Simulation summary

monoclinic Ti-Ru-Al compound Ti5Ru8Al3 (P2/m, No. 10), Ru(Al)⁰ (site 1 of 2), 32-atom supercell by DFT-HSE06 → electronic density of states near the Fermi level (within about 0.4 eV) 0.320 states/eV per atom
orthorhombic Ba-Au-Al compound Ba6Au2Al (Fmmm, No. 69) by WC → electronic density of states near the Fermi level (within about 0.4 eV) 0.826 states/eV per atom
hexagonal scandium nickel silicide (Sc2Ni3Si) (P6_3/mmc, No. 194), V(Ni)⁰, 36-atom supercell by SOGGA11 → electronic density of states near the Fermi level (within about 0.4 eV) 0.649 states/eV per atom
tetragonal lanthanum copper oxide (La2Cu2O5) (P4_2/m, No. 84), Hf(La), 1 in every 8 substituted by DFT-HSE06 (remark: doubtful: the cells may differ in a second way, such as a distortion that only some of them made, so their differences needn't come from the stated change) → electronic density of states near the Fermi level (within about 0.4 eV) 0.176 states/eV per atom
Hf2Nb2S7Te (Cm), As substituting for S (site 2 of 7), 1 in 14 by r2SCAN+D3(BJ) → electronic density of states near the Fermi level (within about 0.4 eV) 0.414 states/eV per atom
rutile vanadium dioxide (P4_2/mnm, No. 136), Br(O), 1 in every 16 substituted by optB86b-vdW → electronic density of states near the Fermi level (within about 0.4 eV) 0.468 states/eV per atom, electron spin polarization in an energy window around E_F 78.43 %, total magnetic moment per cell 9.014 μ_B, largest on-site spin moment 1.311 μ_B
cubic Sc-Ir-Ni-In compound ScIrNiIn (F-43m, No. 216), V(Ni)⁰, 32-atom supercell by DFT-r2SCAN → electronic density of states near the Fermi level (within about 0.4 eV) 0.536 states/eV per atom
Y6RhZn (C2/m) by HISS → electronic density of states near the Fermi level (within about 0.4 eV) 0.825 states/eV per atom
tetragonal Sr-Pt-Zn-In compound Sr2Pt4Zn3In (P-4m2, No. 115) by rMS-RPBEl → electronic density of states near the Fermi level (within about 0.4 eV) 0.348 states/eV per atom
hexagonal hafnium niobium carbide (HfNb4C3) (P6_3/mmc, No. 194) by r2SCAN+SOC → electronic density of states near the Fermi level (within about 0.4 eV) 0.535 states/eV per atom
orthorhombic copper cobalt titanium selenide (CuCoTiSe4) (Imma, No. 74) by DFT (LDA) → electronic density of states near the Fermi level (within about 0.4 eV) 0.630 states/eV per atom
Mg5ZnGa4 (P4/mmm), neutral Ga vacancy (site 2 of 2), 40-atom cell by DFT-HSE06 → electronic density of states near the Fermi level (within about 0.4 eV) 0.319 states/eV per atom
tetragonal Mo-Ir-Al compound MoIr2Al (P4/mmm, No. 123), Ru(Ir), 1 in every 16 substituted by DFT-HSE06 → electronic density of states near the Fermi level (within about 0.4 eV) 0.223 states/eV per atom
L12 Fe3Ga, Cd(Ga), 1 in every 8 substituted by BEEF-vdW → electronic density of states near the Fermi level (within about 0.4 eV) 0.634 states/eV per atom, electron spin polarization in an energy window around E_F -48.30 %, total magnetic moment per cell 56.68 μ_B, largest on-site spin moment 2.443 μ_B
monoclinic Ge6C (C2/m, No. 12) by DFT-HSE06 → electronic density of states near the Fermi level (within about 0.4 eV) 0.029 states/eV per atom
In2AlN2P (Pm), As substituting for P (next to 4 In), 1 in 4 by r2SCAN+SOC → electronic density of states near the Fermi level (within about 0.4 eV) 0.056 states/eV per atom
tetragonal barium tantalum oxide (Ba2Ta5O9) (P4/mmm, No. 123), V(Ta)⁰ (6-fold site), 32-atom supercell by DFT-HSE06 → electronic density of states near the Fermi level (within about 0.4 eV) 0.096 states/eV per atom
MgIrZn (Imma), Au substituting for Ir, 25% Au by HLE17 → electronic density of states near the Fermi level (within about 0.4 eV) 0.374 states/eV per atom
orthorhombic Ba-Ga-Sn compound Ba2Ga3Sn (Pmm2, No. 25) by r2SCAN+SOC → electronic density of states near the Fermi level (within about 0.4 eV) 0.419 states/eV per atom
monoclinic tantalum niobium molybdenum sulfide (TaNb2MoS8) (Cm, No. 8) by vdW-DF2 → electronic density of states near the Fermi level (within about 0.4 eV) 0.600 states/eV per atom
monoclinic La4GeP2Se (P2/m, No. 10), O(i)⁰, 32-atom supercell by DFT-r2SCAN → electronic density of states near the Fermi level (within about 0.4 eV) 0.261 states/eV per atom
tetragonal Sr-Y-In compound SrY3In4 (P4/mmm, No. 123), V(In)⁰, 32-atom supercell by DFT-r2SCAN → electronic density of states near the Fermi level (within about 0.4 eV) 0.581 states/eV per atom
rhombohedral Au-Ag-Zn-Al compound Au4AgZn2Al (R-3m, No. 166) by r2SCAN+D4 → electronic density of states near the Fermi level (within about 0.4 eV) 0.251 states/eV per atom
tetragonal Ti-Ir-Rh compound Ti3IrRh2 (P4/mmm, No. 123), Hf(Ti) (next to 4 Ir, 4 Rh and 4 Ti), 1 in every 12 substituted by DFT-HSE06 → electronic density of states near the Fermi level (within about 0.4 eV) 0.731 states/eV per atom